Computed values

compound  space group  method  result
TaNbB2  Amm2  r²SCAN  phonon-limited resistivity at 300 K along the best direction in r2SCAN 8.41 μΩ cm; ratio of the highest to the lowest resistivity by direction in r2SCAN 1.49; phonon-limited resistivity at 77 K by Ziman's formula in r2SCAN 0.78 μΩ cm; rise of the phonon-limited resistivity with temperature at 300 K in r2SCAN 0.447 % per K; Drude lifetime of the electrons at 300 K in r2SCAN 20.9 fs; plasma energy in r2SCAN 4.93 eV
ordered Mg₀.₅Cd₀.₅Se  I4̄2d  DD-r2SCANH with spin-orbit coupling  computed band gap 3.04 eV